* Sb_Si at the coincidence-site interface between C54 TiSi₂(001) and bcc-Ta(110), one solute atom per 1.18 nm², matched at 6:15 surface cells, rotated by 10.7°, Ta strained by 1.6% and 0.2%, with a the shortest axis and c the longest: r2SCAN (remark: not checked against measurements; an idealized interface, with no sites tried inside the Ta; the conductor would break within itself first) E_seg^FS from substitutional bulk TiSi₂ to the Ta fracture surface (negative = favorable) -2.05 eV